DFT results

Calculations on Tb$_{2}$Rh$_{3}$In intermetallic (space group #166) with a learned potential, at 300 K with vibrations, on a structure that the potential relaxed and DFT didn't yield a volume at 300 K with vibrations by a learned potential of 18.98 Å³ per atom.

Calculations on PrMg2PdZn2 (space group Amm2) with a learned potential, at 300 K with vibrations, on a structure that the potential relaxed and DFT didn't yield a volume at 300 K with vibrations by a learned potential of 19.92 Å³ per atom.